| Formula | Symmetry | Functional | Result | measured |
|---|---|---|---|---|
| anhydrous sodium alum | C2/m | r2SCAN meta-GGA | hull distance 0.0 meV per atom; cohesion energy 4.79 eV/atom; theoretical density 2.89 g/cc | density = 2.85 g/cm³ (monoclinic) |
| Ni2Ba2Ge2N | C2/m | r2SCAN meta-GGA | unsigned quadrupole coupling constant (QCC) of Ni 8.84 MHz; highest NQR transition frequency for Ni 4.57 MHz; EFG tensor eigenvalue Vzz for Ge 5.10 ×10²¹ V/m²; EFG asymmetry parameter η at the Ge site 0.09; unsigned quadrupole coupling constant (QCC) of Ge 24.1 MHz; highest NQR transition frequency for Ge 4.02 MHz | - |
| Y6CoPd2 | P21/c | r2SCAN meta-GGA | nearest-neighbour Y–Co distance 2.61 Å; nearest-neighbour Y–Pd distance 2.85 Å | - |
| C26H46Si2 | P-1 | r2SCAN+rVV10 | stiffness coefficient c24 -0.2 GPa; stiffness coefficient c25 -0.6 GPa; stiffness coefficient c26 -4.3 GPa; stiffness coefficient c34 2.3 GPa; stiffness coefficient c35 3.0 GPa; stiffness coefficient c36 -0.7 GPa | - |
| Pa2Se4Cl | Ima2 | r2SCAN+rVV10 | DOS-weighted average of E − EF over occupied Cl 3p states -4.65 eV | - |
| Pt2Pd5Zr | Pbam | r2SCAN meta-GGA | DOS at the Fermi level 0.70 per eV per atom | - |
| Ti4MgTe8 | R-3m | r2SCAN+rVV10 | μ_0M_s 0.070 T; DOS spin polarization at EF 74 % | - |
| Nb5Hf | Cmmm | r2SCAN meta-GGA | E_form 0.04 eV/atom | - |